| compound | space group | theory | shear modulus (Hill average) [GPa] | Young's modulus (Hill average) [GPa] | Poisson's ratio (Hill average) | longitudinal speed of sound in a polycrystal [km/s] | transverse speed of sound in a polycrystal [km/s] | elastic Debye temperature [K] |
|---|---|---|---|---|---|---|---|---|
| Ag9Zn | No. 47 | PET-MAD-S 1.6 (machine-learned potential) | 24.86 | 67.90 | 0.365 | 3.415 | 1.572 | 204.7 |